Computed values

Compound & Space group & Case & Functional & Result \\
\hline
ordered Hf$_{0.5}$Zr$_{0.25}$Ti$_{0.25}$O$_{2}$ & Pm & uniaxial strain ε = -2.4% along [001] & DFT (PBEsol) & lattice constant a 5.766 Å; lattice constant b 3.408 Å; lattice constant c 7.106 Å; density 7.880 g/cm³; mean distance to the nearest neighbour 2.011 Å; shortest distance from Zr to its first shell of neighbours 2.015 Å \\
NbHfCN & P4/mmm & +1% isotropic strain within the (001) plane & DFT (PBEsol) & lattice constant a 3.183 Å; lattice constant c 4.493 Å; density 10.85 g/cm³; mean distance to the nearest neighbour 2.246 Å; shortest distance from N to its first shell of neighbours 2.246 Å; longest distance from N to its first shell of neighbours 2.251 Å \\